Task: estimate the GGA-PBE result for Ga3In4N8Sc (Pm).
Answer: mh* (harmonic average over directions) 0.280 m₀